DFT results

## Cu2HgSnSe2S2 in No. 42, (001) biaxial strain, ε = -1.6%
DFT (PBEsol) results
energy relative to the unstrained cell: 2.565 meV/atom
mean in-plane stress, positive in tension: -1.099 GPa